1. Ba$_3$Sr$_3$AgZn$_2$ (space group P31m, #157), substitutional In impurity at the Zn site ($\mathrm{In_{Zn}}$), 1 in 6: AM05 density of states within about 0.4 eV of the Fermi level 1.084 states/eV per atom
2. ordered Hf$_{0.5}$Ti$_{0.5}$Ag (space group P4mm, #99), substitutional Nb impurity at the Hf site ($\mathrm{Nb_{Hf}}$), 1 in 8: r²SCAN substitution energy 0.7 eV
3. Sr2Rh4AgSn3 (space group P-4m2), neutral Sn-on-Rh antisite (site 1 of 3), 30-atom cell, from the pure elements: PBEsol formation energy 1.4 eV
4. 4H-SiC (space group P63mc), Ge substituting for Si (site 2 of 2), 1 in 16: r²SCAN lattice constant a 3.087 Å, lattice constant c 10.11 Å, mean distance from the doped site to its 4 nearest neighbours 1.952 Å, change in volume per atom 0.909 %
5. LaYSeS (space group R3m, #160), (11$\bar{2}$0) slab, 16.1 Å film: r²SCAN work function 2.4 eV
6. nickel monoboride (NiB) (space group I4$_1$/amd, #141), (110) slab, 4.1 Å film: HSEsol work function 5.5 eV
7. In$_2$GaAlSb$_4$ (space group P$\bar{4}$m2, #115), substitutional Si impurity at the Ga site ($\mathrm{Si_{Ga}}$), 1 in 4: PBEsol calculated gap between filled and empty levels 0.000 eV
8. α-tantalum hemicarbide (space group P$\bar{3}$m1, #164), substitutional Re impurity at the Ta site ($\mathrm{Re_{Ta}}$), 1 in 18: PBEsol substitution energy 1.1 eV
9. Nb$_3$WC$_4$ (space group R$\bar{3}$m, #166), (11$\bar{2}$0) slab, 6.3 Å film: r²SCAN surface energy 2.9 J/m²
10. ordered Zr$_{0.5}$Ti$_{0.5}$S$_2$, substitutional Hf impurity at the Zr site ($\mathrm{Hf_{Zr}}$) in a sheet, 1 in 6: TASK calculated widest gap near the Fermi level 1.091 eV, calculated gap between filled and empty levels 1.091 eV
11. TaNb$_2$ (space group I4/mmm, #139), (001) slab, 19.7 Å film: HISS+SOC density of states within about 0.2 eV of the Fermi level 0.929 states/eV per atom
12. TaMn (space group Pm$\bar{3}$m, #221), (110) slab, 6.4 Å film: r²SCAN work function 4.7 eV
13. La2RuNi3 (space group R-3m), Zr substituting for La, 1 in 8: r²SCAN-L density of states within about 0.4 eV of the Fermi level 0.806 states/eV per atom
14. MgPt5P (space group P4/mmm), Sb substituting for P, 1 in 4: LDA (remark: doubtful: it includes the strain energy of another functional's geometry) substitution energy 2.3 eV
15. HfTiNiSi$_2$ (space group I$\bar{4}$m2, #119), (100) slab, 7.6 Å film: PBEsol work function 4.1 eV
16. nickel diselenide (NiSe$_2$), ultrathin sheet: r²SCAN+SOC calculated gap between filled and empty levels 0.055 eV
17. Sr₂AuN(112̄0) (space group No. 166), d_slab = 3.8 Å: HISS calculated smallest direct gap 1.707 eV
18. ordered Cs$_{1.5}$Rb$_{0.5}$Te (space group P$\bar{4}$m2, #115), neutral vacancy on the Cs sublattice ($\mathrm{V_{Cs}}$) (site 2 of 3), 24-atom cell, from the pure elements: SevenNet-l3i5+D3(BJ) (machine-learned potential) formation energy 2.0 eV
19. AgCrTiS4 (space group P2/m), neutral Cr interstitial, 28-atom cell, from the pure elements: OFR2 (remark: doubtful: it includes the strain energy of another functional's geometry) formation energy 0.4 eV
20. HfZr$_5$P$_2$As$_2$ (space group Cm, #8): HISS calculated band gap 0.0 eV
21. YbAu$_2$Si$_2$ (space group I4/mmm, #139), (100) slab, 10.6 Å film: r²SCAN mean distance to the nearest neighbour 2.557 Å, distance between the film's outermost nuclei 8.881 Å, shortest distance between two atoms 2.266 Å
22. VFeIrRh (space group I-4m2), Al substituting for Fe, 1 in 8: PBEsol (remark: doubtful) lattice constant a 3.813 Å, lattice constant c 7.126 Å, mean distance from the doped site to its 12 nearest neighbours 2.676 Å, change in volume per atom 0.691 %
23. Ag$_3$Pd$_2$Sn (space group C2, #5): AM05 (remark: doubtful: it includes the strain energy of another functional's geometry) formation energy -0.2 eV per atom
24. yttrium tetraboride (YB$_4$) (space group P4/mbm, #127): r²SCAN density of states within about 0.4 eV of the Fermi level 0.106 states/eV per atom
25. Ba$_5$Al$_5$Sn (space group P$\bar{6}$m2, #187): rMS-RPBEl (remark: doubtful) density of states within about 0.4 eV of the Fermi level 0.402 states/eV per atom
26. Ag5Cu2 (space group R-3m), Zn substituting for Ag (site 1 of 3), 1 in 20: r²SCAN+D3(BJ) (remark: doubtful) substitution energy -0.2 eV
27. La3As2S (space group Immm): r²SCAN density of states within about 0.2 eV of the Fermi level 0.302 states/eV per atom
28. Mo$_2$S$_2$SeTe, ultrathin sheet: PBEsol (remark: doubtful) electron affinity 3.6 eV
29. Mo3RuFe8 (space group P3m1), neutral Fe vacancy (site 2 of 4), 36-atom cell: r²SCAN+rVV10 (remark: doubtful) density of states within about 0.4 eV of the Fermi level 0.844 states/eV per atom, spin polarisation near the Fermi level -16.42 %, net spin moment of the cell 62.43 μB, largest spin moment on one atom 2.926 μB
30. Pb$_8$O$_{15}$Br (space group Imm2, #44): r²SCAN lattice constant a 7.015 Å, lattice constant b 13.91 Å, lattice constant c 7.392 Å
31. MgRuGa, (110) thin film, about 14 Å thick, with In for the outermost Ga: HISS calculated band gap 0.0 eV
32. InGa5AlSb7 (space group Cm): r²SCAN lattice constant a 31.32 Å, lattice constant b 4.385 Å, lattice constant c 6.195 Å